DFT results

| crystal | space group | method | shear modulus (Hill average) [GPa] | Young's modulus (Hill average) [GPa] | elastic constant C11 [GPa] | elastic constant C12 [GPa] | elastic constant C13 [GPa] | elastic constant C33 [GPa] |
|---|---|---|---|---|---|---|---|---|
| Ba$_{4}$CuLi$_{3}$Pd$_{4}$Zn$_{4}$ | No. 160 | PET-OMat-S (machine-learned potential) | 13.09 | 35.03 | 69.64 | 37.65 | 17.47 | 51.09 |
| In$_{2}$Ni$_{3}$ | No. 164 | MACE-MPA-0 (machine-learned potential) | 23.58 | 65.72 | 136.8 | 100.0 | 73.04 | 159.2 |